Computed values

At the r2SCAN level, the Tl5F3Br2 (010) surface (space group C2/m, #12) (film thickness 4.3 Å) shows a γ_surf of 0.11 J/m2. According to vdW-DF3-opt1, the (11-20) surface of LaAuZnAs2 (space group P3m1) (8.6 Å film) (remark: doubtful: it includes the strain energy of another functional's geometry) has a γ_surf of 0.79 J/m2. At the HSE06 level, the Ti2Nb2C3N (11-20) surface (space group R-3m, #166) (film thickness 7.7 Å) (remark: doubtful: it includes the strain energy of another functional's geometry) shows a γ_surf of 3.34 J/m2. At the HSE06 level, the InGaAl2P4 (100) surface (space group I-42m, #121) (film thickness 11.1 Å) shows a γ_surf of 1.17 J/m2.